Calculated properties

Compound, Space group, Case, Method, E_strained − E_unstrained [meV/atom], "Average in-plane normal stress (+ tensile, − compressive) [GPa]"
Li4NCl, R-3m, -1% equibiaxial strain in (0001), DFT (LDA), 1.095, -1.336